DFT results

Calculations on rhombohedral AsBIn3P3 (space group R3m, no. 160) with GFN1-xTB (tight binding) yield an elastic stiffness coefficient c11 of 65.49 GPa, an elastic stiffness coefficient c12 of 71.49 GPa, an elastic stiffness coefficient c13 of 56.84 GPa, an elastic stiffness coefficient c33 of 144.2 GPa and an elastic stiffness coefficient c44 of 13.66 GPa.